First-principles data

When Ni2CoTa (Cmcm, orthorhombic) is calculated with r2SCAN, the density is 12.42 g/cm³, the energy above competing phases is 4 meV/atom, the cohesive energy is 5.76 eV/atom and the states at Fermi level is 0.42 per eV per atom.
We ran r2SCAN+rVV10 on BiSb3Te3 (R-3m, rhombohedral) and found that its bulk modulus is 34 GPa.